La2PdZn4Ga3 (space group P-4m2), neutral Zn interstitial, 30-atom cell by r²SCAN => maximum host-atom displacement 2.654 angstrom
Ag2 Rb2 Se1 Te1 (space group #187), neutral Rb interstitial, 24-atom supercell by r²SCAN => maximum host-atom displacement 0.777 angstrom
Ga5 O8 Zn1 (space group #119), neutral interstitial H atom, 28-atom supercell by r²SCAN => maximum host-atom displacement 0.196 angstrom
Ba1 Ga1 Zn1 (space group #187), neutral Zn interstitial, 24-atom supercell by r²SCAN => maximum host-atom displacement 2.421 angstrom
WCr2PtN (space group P4/mmm), neutral C interstitial, 40-atom cell by PBEsol => maximum host-atom displacement 0.143 angstrom
Al5 As1 In2 Sb6 (space group #44), neutral interstitial O atom, 28-atom supercell by HSE06 => maximum host-atom displacement 0.567 angstrom
LaInO (space group P4/nmm), neutral H interstitial, 24-atom cell by r²SCAN => maximum host-atom displacement 0.265 angstrom
Ge8 S1 Se6 Te1 (space group #1), neutral interstitial Li atom, 32-atom supercell by PBEsol => maximum host-atom displacement 0.426 angstrom